a single sodium atom on the (100) face of aluminum was studied in r2SCAN+rVV10 (remark: this method missed its lab check on barriers), where its surface migration energy by the hopping mechanism, easiest direction equals 0.139 eV.

a single platinum atom on the (100) face of silver was studied in r2SCAN+rVV10 (remark: this method missed its lab check on barriers), where its surface migration energy by the hopping mechanism, easiest direction equals 1.121 eV and its surface exchange barrier equals 0.456 eV.

Within RPBE, Ta/Pt(111) (single adatom, 1.5% biaxial compression) (remark: not checked against measurements) is found to have a surface migration energy by the hopping mechanism, easiest direction of 0.152 eV.

Within r2SCAN+rVV10, a single Na adatom on clean tetragonal W2N(001) (β-Mo2N structure) (remark: this method missed its lab check on barriers; the slab's magnetism may be an artefact; the surface is metastable, as it has a lower form) is found to have a surface migration energy by the hopping mechanism, easiest direction of 0.188 eV.

Nb_1 on monolayer MoTe2 was studied in r2SCAN+rVV10 (remark: this method missed its lab check on barriers; the adatom is metastable, as it's lower once it enters or rearranges the surface; the program warned about an electronic state), where its surface migration energy by the hopping mechanism, easiest direction equals 0.524 eV.

isolated P adatom on an h-BN monolayer was studied in r2SCAN+rVV10 (remark: this method missed its lab check on barriers; functionals disagree on its spin), where its surface migration energy by the hopping mechanism, easiest direction equals 0.004 eV.

Within r2SCAN+rVV10, an isolated Co adatom on Ta(110) with 25% Ir in the top layer (remark: not checked against measurements; the added element's arrangement is assumed) is found to have a surface migration energy by the hopping mechanism, easiest direction of 0.853 eV and a surface exchange barrier of 1.000 eV.

Sb/ZrN(100) (single adatom, bare surface) was studied in rev-vdW-DF2 (remark: the same calculation in r2SCAN+rVV10 missed its lab check on barriers; the program warned about an electronic state), where its surface migration energy by the hopping mechanism, easiest direction equals 0.952 eV.

a single Pd adatom on a pseudomorphic Pd monolayer on Cu(100) was studied in r2SCAN+rVV10 (remark: not checked against measurements; a lower route may have been missed; it may sink or react before it hops; the adatom is partly embedded, or the surface buckles under it; the added element's arrangement is assumed), where its surface migration energy by the hopping mechanism, easiest direction equals 0.549 eV.

a single Cu atom adsorbed on monolayer 1T-ZrS2 was studied in HSE06//r2SCAN+rVV10 (remark: the same calculation in r2SCAN+rVV10 missed its lab check on barriers; the program warned about an electronic state; may depend on the cell and k-mesh), where its surface migration energy by the hopping mechanism, easiest direction equals 0.433 eV.

Within rev-vdW-DF2, a single Au adatom on graphene under 1.5% of biaxial tension (remark: the same calculation in r2SCAN+rVV10 missed its lab check on barriers) is found to have a surface migration energy by the hopping mechanism, easiest direction of 0.035 eV.

Within r2SCAN+rVV10, Co/Au(111) (single adatom, 3% biaxial compression) (remark: not checked against measurements) is found to have a surface migration energy by the hopping mechanism, easiest direction of 0.037 eV.

an isolated W adatom on Mo(110) with 25% Ga in the top layer was studied in GGA-PBEsol (remark: not checked against measurements; the added element's arrangement is assumed), where its surface migration energy by the hopping mechanism, easiest direction equals 1.552 eV and its surface exchange barrier equals 1.014 eV.

a single oxygen atom on the (110) face of rhodium was studied in r2SCAN+rVV10 (remark: this method missed its lab check on barriers; the slab's magnetism may be an artefact), where its surface migration energy by the hopping mechanism, easiest direction equals 0.554 eV and its Ea for hopping along the second-fastest diffusion direction equals 0.653 eV.

a single Na adatom on monolayer WSe2 was studied in HSE06//r2SCAN+rVV10 (remark: the same calculation in r2SCAN+rVV10 missed its lab check on barriers), where its surface migration energy by the hopping mechanism, easiest direction equals 0.061 eV.

Within GGA-PBEsol, an isolated Pb adatom on Cl-terminated Si(100)-(2×1) (one Cl per dimer atom) (remark: the same calculation in r2SCAN+rVV10 missed its lab check on barriers; the adatom is metastable, as it's lower once it enters or rearranges the surface) is found to have a surface migration energy by the hopping mechanism, easiest direction of 1.006 eV.